First-principles data

Task: estimate the r2SCAN result for the point defect Pt_Ga in ZnInGaO4 (R3m, No. 160) (ordered approximant, charge state q = -1, with Pt off-centering).
Answer: on-site force constant of Pt along the softest direction 11.0 eV/Å², intermediate principal on-site spring constant k_mid of platinum 30.3 eV/Å² and Pt self-force constant along the stiffest principal axis 33.9 eV/Å²

Q: What does r2SCAN give for the point defect Pt_Al in wurtzite AlN (net charge: +1, number of unpaired electrons: 2)?
A: The on-site force constant of Pt along the softest direction is 12.3 eV/Å², the intermediate principal on-site spring constant k_mid of platinum is 12.3 eV/Å² and the Pt self-force constant along the stiffest principal axis is 16.3 eV/Å².